HSE06+SOC gives As for Si in plane 2 (site 1, with 4 Si as neighbours) at a contact of amorphous Ni0.50Si0.50 on Si, sample 3 a segregation energy from the bulk of -1.06 eV and a shift of the electron barrier of -0.668 eV.